DFT results

4H-silicon carbide, Si(C)-Ti(Si), 4H polytype, charge 0, on the C site with 4 Si at 1.89 Å and the Si site with 4 C at 1.88 to 1.89 Å, atom: Ti with 4 C at 1.99 to 2.33 Å and 4 Si at 2.35 to 2.64 Å, part of the defect | r2SCAN ΔSCF (remark: such values missed their lab check, which had only other elements) | Ti 2p BE shift referenced to the titanium-on-silicon defect with charge 0: -0.89 eV | initial-state Ti 2p binding-energy shift with respect to the Ti_Si defect with charge 0: -0.77 eV | core-hole screening contribution to the Ti 2p binding-energy shift with respect to substitutional Ti_Si with charge 0: -0.12 eV